{"compound": "GeS2Sb2Te2", "system": "two-dimensional crystal, biaxial strain ε∥ = +1.6%", "method": "rVV10", "remark": "doubtful", "ionization potential (IP) [eV]": 6.40}